We ran hybrid DFT (HSE06) on Ag₅Sn [R32] and found that its volume is 19 Å³/atom.

When chalcopyrite MgSnP₂ ([110] axis strained uniaxially by +2.4%) is calculated with DFT-PBEsol, the lowest optical phonon at the zone centre (negative if imaginary) is 81.77 cm⁻¹.

When WMoSe₄ [Cm] (at 4 GPa) is calculated with optPBE-vdW, the lowest optical phonon at the zone centre (negative if imaginary) is 99.90 cm⁻¹.

When K₂Ag₂ThS₄ [C2/m] is calculated with hybrid DFT (HSE06), the computed smallest direct gap is 2.393 eV.